First-principles data

Q: What does HSE06 ΔSCF on r2SCAN+rVV10 geometries give for a surface Zr atom (bonded to 6 O; 1.3 Å below the adsorbate-free surface's top heavy atom) beside the adsorbed product of the step O-H* + GaMe3 → O-GaMe2* + CH4 on hydroxylated m-ZrO2(-111) at a bridging OH coverage of 4.5 nm⁻² (coverage 0.75 per nm²) (remark: its lab check passed, but had no case like this; its calibration, in a metal, may not carry over; the product may have lower forms; less sure for a transition metal in a compound)?
A: The Zr 3d5/2 core ionization energy (relative to the vacuum level of the surface with no adsorbate, calibrated using one experimental peak) is 186.55 eV.